DFT results

| formula | system | method | remark | E(parent bulk) − E(monoclinic P21/c bulk) [meV per cation] |
|---|---|---|---|---|
| vacuum-separated HfO2 (011) slab containing 8 cation planes and constructed from the non-centrosymmetric orthorhombic structure (space group Pca2_1) | polar axis [001], 1 added O (peroxo) per side per 37 Å² cell | r2SCAN on r2SCAN+rVV10 geometries | not checked against measurements | 61.7 |
| a free-standing (100) film of 8 cation layers cut from tetragonal (P42/nmc) ZrO2 | indexed on a 3.6 × 3.6 × 5.2 Å cell, with 1 NH3 taken up on each face per 37 Å² cell | PBEsol on r2SCAN+rVV10 geometries | not checked against measurements | 78.7 |
| vacuum-separated Hf0.5Zr0.5O2 (001) slab containing 6 cation planes and constructed from the non-centrosymmetric orthorhombic structure (space group Pca2_1) | polar c axis, alternating Hf and Zr planes, 1 NH3 adsorbed on each surface per 26 Å² cell, surfaces labeled by the as-cut polarization | HSE06 on r2SCAN+rVV10 geometries | not checked against measurements | 67.1 |